formula	space group	functional	result
FeRh4Ge2	R-3m	DFT-r2SCAN	Fermi-level density of states 0.29 per eV per atom
Hf$_2$ZrFe$_2$Pd$_2$As$_4$	Pm	DFT-r2SCAN	m(Zr) -0.18 μ_B
Pd3AuB	Amm2	DFT-r2SCAN	ħω_p (intraband, unscreened) 5.99 eV; minimum unscreened ħω_p over polarizations 5.88 eV; first (lowest) plasmon energy 21.51 eV; plasmonic quality factor −ε$_1$/ε$_2$ at 633 nm 0.33; total solar absorptance of an opaque surface 38 %; T$_{lum}$ (film thickness 10 nm) 33 %
Zr$_5$FePt$_2$	Pbam	DFT-r2SCAN	cell volume per atom 19.8 A^3/atom
CoPtTaO$_6$	P4$_2$nm	r2SCAN+U shifted to the HSE06 gap	refractive index at 589 nm (E ⊥ c) 2.57; RI at 589 nm (along c) 2.73
zirconium nickel tin	P6$_3$mc	DFT-r2SCAN	d$_{NN}$(Ni–Sn) 2.61 Å; d$_{NN}$(Zr–Ni) 2.67 Å
Na$_3$Ce$_2$AgSe$_6$	C2/m	r2SCAN+rVV10	selenium 4p band centre (filled states only, valence band top at zero) -1.75 eV
KPd$_2$Sb$_2$	C2/m	r2SCAN+rVV10	ε″ (interband, 0.5 eV) 13; ε″ (interband, 0.75 eV) 21; ε″ (interband, 1 eV) 19; ε″ (interband, 1.25 eV) 17; ε″ (interband, 1.5 eV) 16; ε″ (interband, 2 eV) 15